Q: What does DFT (r2SCAN) give for Al3MoC4 (space group R-3m)?
A: The mean density of states in a window of roughly ±0.2 eV centred on E_F is 0.378 states/eV per atom, the G_VRH is 107.6 GPa, the VRH Young's modulus is 279.3 GPa, the single-crystal elastic constant C11 is 377.8 GPa, the single-crystal elastic constant C12 is 178.1 GPa and the single-crystal elastic constant C13 is 128.9 GPa.

Q: What does rev-vdW-DF2 give for Ga₄Se₄TeS (space group #12) (lattice parameters set to Sb₄Se₄TeS values)?
A: The mean density of states in a window of roughly ±0.2 eV centred on E_F is 0.359 states/eV per atom.

Q: What does HSE03+SOC give for Nb₂TaSiGe₅ (space group #5)?
A: The mean density of states in a window of roughly ±0.2 eV centred on E_F is 0.328 states/eV per atom.

Q: What does DFT (r2SCAN) give for LaCu₅ (space group #216)?
A: The mean density of states in a window of roughly ±0.2 eV centred on E_F is 0.481 states/eV per atom, the G_VRH is 26.77 GPa, the VRH Young's modulus is 74.13 GPa, the single-crystal elastic constant C11 is 147.4 GPa, the single-crystal elastic constant C12 is 86.82 GPa and the single-crystal elastic constant C44 is 24.66 GPa.

Task: estimate the TM result for Pb₂RuTaO₆ (space group #123).
Answer: mean density of states in a window of roughly ±0.2 eV centred on E_F 0.242 states/eV per atom, spin polarisation of the electronic states near the Fermi level -78.86 % and maximum spin magnetic moment on a single atom 0.753 Bohr magnetons

Q: What does DFT (r2SCAN) give for Nb₅Te₄ (space group #87) (shear strain of +2.25% between the [001] and [100] directions)?
A: The mean density of states in a window of roughly ±0.2 eV centred on E_F is 0.573 states/eV per atom, the E_strained − E_unstrained is 2.202 meV/atom and the tangential stress is 1.411 GPa.

Task: estimate the TM result for Hf₂TiRu (space group #123).
Answer: mean density of states in a window of roughly ±0.2 eV centred on E_F 1.266 states/eV per atom and Fermi velocity averaged over the Fermi surface 2.919 10⁵ m/s

Q: What does r²SCAN+rVV10+SOC give for BaAgCuBi2 (space group P4/nmm) (on the lattice of BaAgCuSb2)?
A: The mean density of states in a window of roughly ±0.2 eV centred on E_F is 0.300 states/eV per atom.